Computed values

compound  space group  case  method  result
Cd3Zn5Te8  R3m  -  PET-OMAD-S+D3(BJ) (machine-learned potential)  enthalpy of formation -0.28 eV per atom
Pb3Cd2S4Se  R3m  -  PBEsol  enthalpy of formation -0.53 eV per atom
Lu6Se5  C2/m, #12  biaxially strained by +0.8% in the (001) plane  r2SCAN  V/N 23.4 Å3/atom
Au5Li  P-62m, #189  -  TM  enthalpy of formation -0.16 eV per atom